[rev-vdW-DF2//r2SCAN+rVV10] a-HfO2 (F coverage: 6.7 nm⁻²), reaction F* + Hf(MeCp)2Me(OMe) → Me* + Hf(MeCp)2F(OMe) (Hf(MeCp)2Me(OMe) = methoxo(methyl)bis(methylcyclopentadienyl)hafnium), 1.19 nm² supercell (remark: not checked against measurements; one patch of a glass that a learned potential made; the slab has a lower form): ΔE_rxn (separated reactants → adsorbed products) = -0.87 eV, ΔEr for non-interacting reactants going to non-interacting products = 0.15 eV, reaction energy for desorption of the gaseous product = 1.02 eV